Computed values

Crystal; Space group; Functional; Energy separation to the next valence band of the same spin [eV]
MgNi₂(SeO₃)₂Cl₂; C2/m, no. 12; r²SCAN+U; 0.00
Mg4MnTe4Se; I-4; r²SCAN+rVV10; 0.00
MgMn₃O(PO₄)₃; P2₁/m, no. 11; r²SCAN+U; 0.00
cadmium iron protactinium oxide CdFePa₂O₈; I4̄, no. 82; r2SCAN meta-GGA; 0.03
Sr2Co2O5; P4/mmm; r²SCAN+U; 0.34
Ag2PbAuCl6; P-1; r²SCAN+rVV10; 0.17
Mg2NiI6; P-31m; r²SCAN+U+rVV10; 0.00
potassium manganese selenide K₂MnSe₂; Ibam, no. 72; r²SCAN+rVV10; 0.01
Cs3LiFeO4; Cc; r²SCAN+U; 0.24
MgMnAs₂O₇; P2₁/c, no. 14; r²SCAN+U; 0.06
MnSO₃; R3̄, no. 148; r²SCAN+U; 0.00
C4H12CoN2O6S2; P21/c; r²SCAN+rVV10; 0.07
LiAgCuCl4; Imma; r2SCAN meta-GGA; 0.00
Sr3TiMo2O9; C2; r²SCAN+U; 0.00
sodium barium manganese iodide Na₂BaMnI₆; R3, no. 146; r²SCAN+U+rVV10; 0.00
Ca₂RuSbO₆; P2₁/c, no. 14; r2SCAN meta-GGA; 0.00